AsH$_2$(OH) → AsH$_2$ + OH (gas phase) by r2SCAN-D4//ωB97X-D3(BJ) (remark: not checked against measurements) -> bond dissociation energy at 0 K 3.12 eV